r²SCAN run on Co2B (space group I4/mcm), (312) surface finished: surface energy = 2.78 J/m2
r²SCAN run on YMgIn(10-10) (space group P-62m) finished: surface energy = 1.20 J/m2
r²SCAN run on Tb2Co2In (space group Cmmm), (061) surface finished: surface energy = 1.26 J/m2
r²SCAN+rVV10 run on Pb4La2O7(001) (space group P-1) finished: surface energy = 0.17 J/m2
r²SCAN run on HfTiIr(103) (space group Imma) finished: surface energy = 2.50 J/m2
r²SCAN run on Ce2Ni3ZnSi4(001) (space group P-4m2) finished: surface energy = 1.59 J/m2
r²SCAN run on La2ZnMnO6(10-14) (space group R-3) finished: surface energy = 1.19 J/m2
r²SCAN+rVV10 run on Tb3As2S(103) (space group Immm) finished: surface energy = 0.91 J/m2
r²SCAN+rVV10 run on In11S16(001) (space group P-4m2) finished: surface energy = 0.40 J/m2
r²SCAN+rVV10 run on WC-type HfS (space group P-6m2), (0001) surface finished: surface energy = 2.05 J/m2
r²SCAN run on Lu2Te3 (space group Fddd), (102) surface finished: surface energy = 0.49 J/m2
r²SCAN+rVV10 run on chalcopyrite silver indium sulfide(101) (space group I-42d) finished: surface energy = 0.55 J/m2
r²SCAN run on ordered Hf0.8Zr0.2N(001) (space group I4/m) finished: surface energy = 1.63 J/m2
r²SCAN run on pyrochlore Mn2Sc2O7(211) (remark: may be polar) finished: surface energy = 1.86 J/m2
r²SCAN run on ZnBe2S3(33-1) (space group Cc) finished: surface energy = 0.63 J/m2
r²SCAN+rVV10 run on bcc SF6 (space group Im-3m), (321) surface (remark: perhaps lowered by a distortion) finished: surface energy = 0.05 J/m2
r²SCAN run on CaCu5-type lanthanum pentanickel(11-20) finished: surface energy = 1.90 J/m2
r²SCAN run on AlAsO3 (space group Pnma), (010) surface finished: surface energy = 0.17 J/m2
r²SCAN run on Cu3AsS4(221) (space group P-43m) finished: surface energy = 0.34 J/m2
r²SCAN run on LiNb2O5(021) (space group Cmcm) finished: surface energy = 0.90 J/m2
r²SCAN+U run on Sr2Mo3O8(0001) (space group P63mc) (remark: may be polar) finished: surface energy = 0.87 J/m2
r²SCAN+rVV10 run on 3C-silicon carbide(331) (remark: may be polar) finished: surface energy = 3.96 J/m2; vs experiment: SiC (hexagonal, P63mc): mean surface energy 3 J/m²
r²SCAN run on B2 FeCo (space group Pm-3m), (210) surface finished: surface energy = 2.92 J/m2
r²SCAN run on ScPtAl(11-24) (space group P63/mmc) finished: surface energy = 1.43 J/m2
r²SCAN run on LaBiO4(11-1) (space group C2/c) (remark: may be polar) finished: surface energy = 0.97 J/m2
r²SCAN run on Cu2MgIn2S5(010) (space group Cm) finished: surface energy = 0.58 J/m2
r²SCAN run on TiVB4 (space group P6/mmm), (11-24) surface finished: surface energy = 2.85 J/m2
r²SCAN+rVV10 run on Cu3Ga3Te4Se2(310) (space group C2) finished: surface energy = 0.55 J/m2
r²SCAN run on ordered HgSe0.25S0.75(211) (space group P-43m) finished: surface energy = 0.22 J/m2
r²SCAN run on Na3Zn2SbO6 (space group C2/m), (10-1) surface finished: surface energy = 0.82 J/m2
r²SCAN+U run on NiSeO4 (nickel selenate) (space group Cmcm), (111) surface finished: surface energy = 0.67 J/m2
r²SCAN run on Ni7PtGe8(11-2) (space group P-1), ISPIN = 1 finished: surface energy = 1.34 J/m2